| Formula | Space group | Case | Functional | Remark | Result |
|---|---|---|---|---|---|
| MoWO₆ | Pmc2₁ | uniaxially strained by +0.5% along [010] | rVV10 | - | E(ε) − E(0) 0.174 meV per atom; applied uniaxial stress (σ > 0 for tension) 0.870 GPa |
| TaSnSe₂Te₂ | Cm | - | DFT-PBE | doubtful: the average over energy may be far from the value at the Fermi level itself, and can even change the other way | DOS within ~0.4 eV of E_F 0.592 states/eV per atom |
| quartz-type AlAsO₄ | - | - | SevenNet-l3i5 (machine-learned potential) | without LO-TO splitting | highest phonon wavenumber at q = 0 (without LO–TO splitting) 959 cm⁻¹ |
| YTeCl | P6₃mc | - | PW91 | - | CBM effective mass 0.57 m_0 |
| GeSiO₄ | Cmmm | uniaxially strained by +2% along [010] | PET-MAD-S 1.6 (machine-learned potential) | - | volume per atom 8.7 Å³ per atom |
| Sn₂S₃Se | P2₁/m | -1.5% (001) biaxial strain | PET-OMat-S+D3(BJ) (machine-learned potential) | - | E(ε) − E(0) 4.862 meV per atom; avg. in-plane stress (+ = tension) -2.284 GPa |
| NbLaO₄ | Cmmm | cell parameters taken from YNbO₄ | RPBE | - | CBM effective mass 0.80 m_0 |
| AlB₃N₂As₂ | P3m1 | - | r²SCAN+rVV10 | - | DOS within ~0.2 eV of E_F 0.206 states/eV per atom |